Computed values

With r2SCAN ΔSCF, we obtain for an In atom (with a share of the trapped electrons; neighbours O at 2.12, 2.13, 2.14 and 2.19 Å; nearest metal In at 3.02 Å; 1.69 Å from the defect) at an O vacancy (charge 0; the missing O was bonded to 4 In; nearest metals In at 1.7 Å, In at 1.9 Å, In at 2.1 Å, In at 2.6 Å and Zn at 3.2 Å) in amorphous In-Ga-Zn oxide (In:Ga:Zn = 5:1:3) (remark: not checked against measurements; a learned potential made the glass; it may ionize in a larger cell) a XPS chemical shift ΔE_b of the In 3d level relative to its mean in the defect-free film of -0.40 eV.
With LAK ΔSCF on r2SCAN geometries, we obtain for an In atom (with a share of the trapped electrons; neighbours O at 2.08, 2.16 and 2.20 Å; nearest metal Zn at 2.57 Å; 4.0 Å from the defect) at interstitial H (charge -1; as a hydroxyl; nearest metals Zn at 2.2 Å, Zn at 2.3 Å, Zn at 2.4 Å, Zn at 2.6 Å and In at 2.8 Å) in amorphous In-Zn oxide (In:Zn = 1:3) (remark: not checked against measurements; a learned potential made the glass; it may ionize in a larger cell; metals trap two of the electrons, and in HSE06 such forms are almost never as stable as charge +1; without the cell's charged background, about 0.2 eV higher per unit of positive charge) a XPS chemical shift ΔE_b of the In 3d level relative to its mean in the defect-free film of -0.52 eV.